Task: estimate the DFT-PBEsol result for cubic Cs₂AgLaCl₆ [Fm3̄m, No. 225] (on the lattice of Cs2AgAuCl6).
Answer: calculated band-gap energy 3.36 eV

Q: What does HSE06@PBE give for Be3CS [P3m1]?
A: The calculated band-gap energy is 2.25 eV.

Q: What does r²SCAN+rVV10 give for HfTi3Si4 [P21/m] (+3% biaxial strain in the (001) plane, other dimensions held)?
A: The calculated band-gap energy is 0.00 eV.

Task: estimate the HSE06@PBE result for trigonal Zn₂SSe [P3m1, No. 156] (-2.4% biaxial strain in the (0001) plane).
Answer: calculated band-gap energy 2.60 eV